DFT results

[LDA] tetragonal ordered Ge₀.₅Sn₀.₅O (P4mm, No. 99): formation energy = -1.40 eV/atom
[TPSS] L12-ordered AgCu₃: formation energy = 0.08 eV/atom
[MACE-MPA-0 (machine-learned potential)] Ni3CuAl2 (P-6m2): formation energy = -0.41 eV/atom
[PET-OMat-S (machine-learned potential)] orthorhombic Br₅CdIRb₂Sn (Pmmm, No. 47): formation energy = -1.27 eV/atom
[LDA] orthorhombic Ni₃Ta (Pmmn, No. 59) (remark: doubtful: it includes the strain energy of another functional's geometry): formation energy = -0.40 eV/atom
[PBE] monoclinic CGePb₂ (Cm, No. 8): formation energy = 0.88 eV/atom
[r2SCAN] tetragonal Cd₂MnO₆Ti (P4/mmm, No. 123) (remark: doubtful: it includes the strain energy of another functional's geometry): formation energy = -1.95 eV/atom
[PBE] trigonal AlLa₂O₆Y (P3m1, No. 156): formation energy = -3.09 eV/atom
[PBE] trigonal Cd₃Se₂Te (P3m1, No. 156) (remark: doubtful: it includes the strain energy of another functional's geometry): formation energy = -0.55 eV/atom
[WC] trigonal Al₂B₃GaN₆ (P3m1, No. 156): formation energy = -1.11 eV/atom
[PW91] hexagonal Ge₃Ni₆Si₃Zr (P-6m2, No. 187) (remark: doubtful: it includes the strain energy of another functional's geometry): formation energy = -0.38 eV/atom
[PBE] In2Ga3P5 (C2): formation energy = -0.35 eV/atom
[LDA] TaSiC2 (Pmm2): formation energy = 0.44 eV/atom
[MACE-MPA-0 (machine-learned potential)] tetragonal HfNiPb₅ (P4/mmm, No. 123): formation energy = 0.25 eV/atom
[PBEsol] trigonal Ca₃O₂Se (P-3m1, No. 164): formation energy = -2.52 eV/atom
[PBEsol] hexagonal HfN₂Nb (P-6m2, No. 187): formation energy = -1.48 eV/atom
[PW91] tetragonal CoPd₂Si₆ (I4/mmm, No. 139) (remark: doubtful: it includes the strain energy of another functional's geometry): formation energy = -0.24 eV/atom
[PBEsol] rhombohedral AlLiS₂ (R3m, No. 160): formation energy = -1.15 eV/atom
[PBE] orthorhombic AgAu₂Co (Pmm2, No. 25): formation energy = 0.24 eV/atom
[PET-OMat-S (machine-learned potential)] cubic Li₂PbSn (Fm-3m, No. 225): formation energy = -0.32 eV/atom
[vdW-DF] hexagonal AlAu₂ (P6₃/mmc, No. 194) (remark: doubtful: it includes the strain energy of another functional's geometry): formation energy = -0.22 eV/atom; vs experiment: AlAu2 (phase not stated): formation enthalpy = -25 kcal/mol, or -0.361 eV/atom (298 K)
[revTPSS] cubic Bi₄La₃Pt₃ (I-43d, No. 220) (remark: doubtful: it includes the strain energy of another functional's geometry): formation energy = -0.90 eV/atom
[LDA] hexagonal As₂BGa (P-6m2, No. 187): formation energy = 0.73 eV/atom
[optB88-vdW] Rh6PbGe (P-6m2) (remark: doubtful: it includes the strain energy of another functional's geometry): formation energy = 0.03 eV/atom
[rSCAN] tetragonal rutile O₂Sn (remark: doubtful: it includes the strain energy of another functional's geometry): formation energy = -1.92 eV/atom; vs experiment: formation enthalpy = -577.6 kJ/mol, or -1.995 eV/atom (tetragonal, 298.15 K)
[MACE-MPA-0 (machine-learned potential)] Sr2PdO3 (Immm): formation energy = -2.18 eV/atom
[r2SCAN] RuTiCN (P3m1): formation energy = -0.50 eV/atom
[revTPSS] Ge2BiIn3Te8 (Pm) (remark: doubtful: it includes the strain energy of another functional's geometry): formation energy = -0.06 eV/atom
[PBE] trigonal AlAsGa₂P₂ (P3m1, No. 156): formation energy = -0.46 eV/atom
[SevenNet-l3i5 (machine-learned potential)] trigonal Ni₃PbPtSi (P3m1, No. 156): formation energy = -0.18 eV/atom
[r2SCAN] Co4GeSi3 (R3): formation energy = -0.36 eV/atom
[PBE+D3(BJ)] In2Ga2AsSb3 (Pmm2) (remark: doubtful: it includes the strain energy of another functional's geometry): formation energy = -0.09 eV/atom